{"formula": "intermetallic LaIrSn5", "sg": "P4/mmm", "xc": "r2SCAN meta-GGA", "intensity reflection coefficient at 450 nm [%]": 61, "intensity reflection coefficient at 550 nm [%]": 62, "intensity reflection coefficient at 633 nm [%]": 59, "intensity reflection coefficient at 650 nm [%]": 60}
{"formula": "Ca2MgZn4Si3 (calcium magnesium zinc silicide)", "sg": "P-4m2", "xc": "r2SCAN meta-GGA", "intensity reflection coefficient at 450 nm [%]": 53, "intensity reflection coefficient at 550 nm [%]": 49, "intensity reflection coefficient at 633 nm [%]": 49, "intensity reflection coefficient at 650 nm [%]": 48}
{"formula": "intermetallic Sc4Cu2AgAl", "sg": "R-3m", "xc": "r2SCAN meta-GGA", "intensity reflection coefficient at 450 nm [%]": 44, "intensity reflection coefficient at 550 nm [%]": 43, "intensity reflection coefficient at 633 nm [%]": 47, "intensity reflection coefficient at 650 nm [%]": 47}
{"formula": "intermetallic SrPd2AlSn", "sg": "P4/nmm", "xc": "r2SCAN meta-GGA", "intensity reflection coefficient at 450 nm [%]": 50, "intensity reflection coefficient at 550 nm [%]": 56, "intensity reflection coefficient at 633 nm [%]": 68, "intensity reflection coefficient at 650 nm [%]": 70}
{"formula": "intermetallic ZrNiPdAl", "sg": "P6_3mc", "xc": "r2SCAN meta-GGA", "intensity reflection coefficient at 450 nm [%]": 49, "intensity reflection coefficient at 550 nm [%]": 46, "intensity reflection coefficient at 633 nm [%]": 40, "intensity reflection coefficient at 650 nm [%]": 39}
{"formula": "intermetallic In2Sn5", "sg": "R-3m", "xc": "r2SCAN meta-GGA", "intensity reflection coefficient at 450 nm [%]": 89, "intensity reflection coefficient at 550 nm [%]": 87, "intensity reflection coefficient at 633 nm [%]": 84, "intensity reflection coefficient at 650 nm [%]": 85}
{"formula": "intermetallic La3Pd2In3", "sg": "C2/m", "xc": "r2SCAN meta-GGA", "intensity reflection coefficient at 450 nm [%]": 47, "intensity reflection coefficient at 550 nm [%]": 57, "intensity reflection coefficient at 633 nm [%]": 59, "intensity reflection coefficient at 650 nm [%]": 59}
{"formula": "Pd8PtAs2 (palladium platinum arsenide)", "sg": "C2/m", "xc": "r2SCAN meta-GGA", "intensity reflection coefficient at 450 nm [%]": 55, "intensity reflection coefficient at 550 nm [%]": 58, "intensity reflection coefficient at 633 nm [%]": 62, "intensity reflection coefficient at 650 nm [%]": 63}
{"formula": "Y3Cu4B4C3", "sg": "I4/mmm", "xc": "r2SCAN meta-GGA", "intensity reflection coefficient at 450 nm [%]": 39, "intensity reflection coefficient at 550 nm [%]": 42, "intensity reflection coefficient at 633 nm [%]": 43, "intensity reflection coefficient at 650 nm [%]": 45}
{"formula": "LaB2C2", "sg": "P4/mbm", "xc": "r2SCAN meta-GGA", "intensity reflection coefficient at 450 nm [%]": 24, "intensity reflection coefficient at 550 nm [%]": 22, "intensity reflection coefficient at 633 nm [%]": 27, "intensity reflection coefficient at 650 nm [%]": 25}
{"formula": "Ti3NiC (titanium nickel carbide)", "sg": "Cmcm", "xc": "r2SCAN meta-GGA", "intensity reflection coefficient at 450 nm [%]": 44, "intensity reflection coefficient at 550 nm [%]": 45, "intensity reflection coefficient at 633 nm [%]": 55, "intensity reflection coefficient at 650 nm [%]": 56}
{"formula": "La2Ni2I (lanthanum nickel iodide)", "sg": "P-6m2", "xc": "r²SCAN+rVV10", "intensity reflection coefficient at 450 nm [%]": 43, "intensity reflection coefficient at 550 nm [%]": 41, "intensity reflection coefficient at 633 nm [%]": 42, "intensity reflection coefficient at 650 nm [%]": 43}
{"formula": "TiVMnN (titanium vanadium manganese nitride)", "sg": "I4mm", "xc": "r2SCAN meta-GGA", "intensity reflection coefficient at 450 nm [%]": 50, "intensity reflection coefficient at 550 nm [%]": 49, "intensity reflection coefficient at 633 nm [%]": 49, "intensity reflection coefficient at 650 nm [%]": 49}
{"formula": "intermetallic Mg2NbPt9", "sg": "P4/mmm", "xc": "r2SCAN meta-GGA", "intensity reflection coefficient at 450 nm [%]": 64, "intensity reflection coefficient at 550 nm [%]": 67, "intensity reflection coefficient at 633 nm [%]": 65, "intensity reflection coefficient at 650 nm [%]": 64}
{"formula": "intermetallic La3MgNi3", "sg": "Cmcm", "xc": "r2SCAN meta-GGA", "intensity reflection coefficient at 450 nm [%]": 58, "intensity reflection coefficient at 550 nm [%]": 58, "intensity reflection coefficient at 633 nm [%]": 56, "intensity reflection coefficient at 650 nm [%]": 56}
{"formula": "intermetallic La6Mg5In", "sg": "Cmmm", "xc": "r2SCAN meta-GGA", "intensity reflection coefficient at 450 nm [%]": 58, "intensity reflection coefficient at 550 nm [%]": 56, "intensity reflection coefficient at 633 nm [%]": 61, "intensity reflection coefficient at 650 nm [%]": 61}